Calculated properties

monoclinic ordered MoSe$_{0.25}$Te$_{1.75}$ (No. 6), (001) plane strained biaxially by +3%; HSE06@PBE; computed bandgap 0.82 eV